DFT results

Compound, Symmetry, System, Functional, Remark, Result
Ga2SiSe, #122, ε_biax = -0.5% in the (100) plane, LDA, -, "energy relative to the unstrained cell 0.375 meV/atom; mean in-plane stress, positive in tension -0.483 GPa"
PbBiO2F, #11, under uniaxial strain of -0.75% in the [001] direction, SevenNet-l3i5 (machine-learned potential), -, "energy relative to the unstrained cell 0.131 meV/atom; uniaxial stress, positive in tension -0.299 GPa"
ScAl2N3, #187, under uniaxial strain of -0.75% in the [1-100] direction, r2SCAN, -, "energy relative to the unstrained cell 0.348 meV/atom; uniaxial stress, positive in tension -1.257 GPa"
orthorhombic ZnSiN2, #33, ε_biax = +0.5% in the (001) plane, PBEsol, -, "energy relative to the unstrained cell 0.729 meV/atom; mean in-plane stress, positive in tension 2.259 GPa"
BiGaO3, #54, under uniaxial strain of -1.2% in the [001] direction, r²SCAN+D4, -, "energy relative to the unstrained cell 0.450 meV/atom; uniaxial stress, positive in tension -0.870 GPa"
ScAl3N4, Amm2, +1% biaxial strain in the (010) plane, r2SCAN, -, "energy relative to the unstrained cell 2.452 meV/atom; mean in-plane stress, positive in tension 3.626 GPa"
Ti3InN, Pm-3m, +1.5% uniaxial strain along [001], MACE-MPA-0 (machine-learned potential), -, "energy relative to the unstrained cell 1.492 meV/atom; uniaxial stress, positive in tension 2.136 GPa"
HfSeH2, #160, ε_biax = -1.5% in the (0001) plane, rev-vdW-DF2, -, "energy relative to the unstrained cell 5.368 meV/atom; mean in-plane stress, positive in tension -5.032 GPa"
Cu2ZnSiS4, Pc, -1.5% biaxial strain in the (001) plane, PET-MAD-S 1.6+D3(BJ) (machine-learned potential), -, "energy relative to the unstrained cell 3.586 meV/atom; mean in-plane stress, positive in tension -2.194 GPa"
Zr2SiGeO8, #119, ε_biax = +1% in the (110) plane, SevenNet-l3i5 (machine-learned potential), -, "energy relative to the unstrained cell 2.066 meV/atom; mean in-plane stress, positive in tension 2.806 GPa"
B3 AlSb, -, ε_biax = -1.2% in the (001) plane, PBEsol, -, "energy relative to the unstrained cell 2.219 meV/atom; mean in-plane stress, positive in tension -1.001 GPa"
Sc2InAlN4, #65, ε_biax = -3% in the (100) plane, SevenNet-0 (machine-learned potential), -, "energy relative to the unstrained cell 28.32 meV/atom; mean in-plane stress, positive in tension -14.32 GPa"
HfTiCu, #107, under uniaxial strain of -3% in the [100] direction, PET-OMat-S (machine-learned potential), -, "energy relative to the unstrained cell 6.572 meV/atom; uniaxial stress, positive in tension -4.077 GPa"
Al2In2PAsSb2, #42, under uniaxial strain of -1% in the [100] direction, r2SCAN, -, "energy relative to the unstrained cell 0.769 meV/atom; uniaxial stress, positive in tension -0.886 GPa"
InAlWO6, #163, ε_biax = +2% in the (0001) plane, r²SCAN+D3(BJ)-ATM, -, "energy relative to the unstrained cell 10.57 meV/atom; mean in-plane stress, positive in tension 7.637 GPa"
SiC, #44, ε_biax = +0.75% in the (010) plane, Tersoff (force field), doubtful: it relaxed to a cell whose proportions differ from the given one's by over 8%, "energy relative to the unstrained cell 1.873 meV/atom; mean in-plane stress, positive in tension 3.841 GPa"
SiGe7, #115, under uniaxial strain of -1% in the [110] direction, Tersoff (force field), -, "energy relative to the unstrained cell 0.801 meV/atom; uniaxial stress, positive in tension -1.147 GPa"
SnSi3, #160, ε_biax = -1.6% in the (0001) plane, GFN1-xTB (tight binding), -, "energy relative to the unstrained cell 5.640 meV/atom; mean in-plane stress, positive in tension -2.371 GPa"
BaIrPdO6, #149, ε_biax = -1.6% in the (0001) plane, MACE-MPA-0 (machine-learned potential), -, "energy relative to the unstrained cell 4.214 meV/atom; mean in-plane stress, positive in tension -2.675 GPa"
In3Al2N2P3, R3m, +1.2% uniaxial strain along [1-100], HSE06, -, "energy relative to the unstrained cell 1.046 meV/atom; uniaxial stress, positive in tension 1.546 GPa"
rhombohedral KNbO3, R3m, +4.5% uniaxial strain along [11-20], r2SCAN, -, "energy relative to the unstrained cell 10.55 meV/atom; uniaxial stress, positive in tension 6.402 GPa"
YHBr2, #194, ε_biax = +2.4% in the (0001) plane, LDA, -, "energy relative to the unstrained cell 9.080 meV/atom; mean in-plane stress, positive in tension 2.838 GPa"
RbO2Cl, #63, ε_biax = -0.5% in the (001) plane, LDA, -, "energy relative to the unstrained cell 0.153 meV/atom; mean in-plane stress, positive in tension -0.272 GPa"
Cs2Na2Mg4SbAs3, I4mm, -1.2% biaxial strain in the (001) plane, r2SCAN, -, "energy relative to the unstrained cell 1.658 meV/atom; mean in-plane stress, positive in tension -0.735 GPa"